DFT results

[DFT (PBE)] palladium (Pd) (remark: doubtful): density of states N(E) averaged over approximately EF ± 0.4 eV = 1.671 states/eV per atom
[PBE+rVV10L] InAlPAs (R3m): computed min. direct gap = 0.959 eV
[r2SCAN+D3(BJ)] Sn3Se5S (R3), 2D form, 2 layers (remark: doubtful): valence band maximum below the vacuum level = 6.40 eV
[DFT (PBEsol)] C15 YRh2, neutral point defect V_Rh, 24-atom cell: mean outward displacement of first-shell atoms from the defect site = -0.004 Å, maximum change in position of a host atom = 0.027 Å